First-principles data

Task: estimate the r2SCAN result for MgZn4S3Te2 in Imm2 (uniaxial strain ε = -2% along [100]).
Answer: minimum optical phonon frequency ω_min at the Γ point (imaginary modes negative) 41.52 cm^-1, mean high-frequency relative permittivity 5.984 and isotropically averaged refractive index n(λ → ∞) 2.446

Q: What does PBEsol give for CuNbO3 in C2/m (+2.4% biaxial (001) strain at constant perpendicular cell length) (remark: doubtful)?
A: The static dielectric constant κ is 18.4.

Q: What does r2SCAN give for RbLi2F3 in Immm?
A: The minimum optical phonon frequency ω_min at the Γ point (imaginary modes negative) is 110.5 cm^-1, the mean high-frequency relative permittivity is 2.090 and the isotropically averaged refractive index n(λ → ∞) is 1.446.

Q: What does r2SCAN+D3(BJ) give for InSbSSe2 in P3m1?
A: The calculated minimum direct band gap is 0.700 eV.

Task: estimate the LDA result for KRbTiF4Cl2 in Cm (remark: doubtful).
Answer: hole eff. mass (directional harmonic avg.) 2.959 m0

Task: estimate the r2SCAN result for Ge9C in R3m (remark: without LO-TO splitting).
Answer: highest Γ-point phonon frequency 636 cm^-1

Q: What does r2SCAN give for Cd5HgTe6 in P31m?
A: The volume per atom is 35.3 Å3/atom.

Q: What does MACE-MPA-0+D3(BJ) (machine-learned potential) give for RbBa2SbO in P4/mmm?
A: The C44 is 16.76 GPa, the Poisson's ratio (Hill) is 0.260, the longitudinal sound speed in the polycrystalline material is 3.657 km s⁻¹, the transverse sound velocity vt of the polycrystalline aggregate is 2.083 km s⁻¹ and the Debye temperature ΘD from the average sound velocity is 218.8 K.